First-principles data

amorphous GaZnO_x (Ga/Zn = 5/1), O atom (bonded to 3 Ga; 3.21 Å from the defect) at interstitial H (charge +1; as a hydroxyl; nearest metals Ga at 2.3 Å, Zn at 2.3 Å, Ga at 2.7 Å, Ga at 3.0 Å and Ga at 3.6 Å) | DFT-r2SCAN (remark: such values missed their lab check; a learned potential made the glass) | nuclear quadrupole coupling constant C_Q of ¹⁷O 6.48 MHz | η (EFG) 0.17
IrAl (space group Pm-3m), Mg on Ir's site | DFT-r2SCAN (remark: not checked against measurements; the ideal crystal is unstable in this method) | heat of solution of magnesium (references: bulk Mg and bulk Ir) 1.94 eV